At the PET-OMAD-S (machine-learned potential) level, Pd2AgZn (space group Fm-3m) (at 12 GPa) shows a lowest zone-center optical phonon frequency (negative if imaginary) of 172.4 cm-1. At the AM05 level, CdHgZn2Se4 (space group P3m1) (at 4 GPa) shows an average volume per atom of 24.1 Å3/atom. According to DFT-PBEsol, ordered Sn0.5Ge0.5O2 (space group No. 47) has an enthalpy of formation of -1.66 eV per atom. At the SevenNet-l3i5 (machine-learned potential) level, Ga4YBN6 (space group No. 156) shows an enthalpy of formation of -0.47 eV per atom.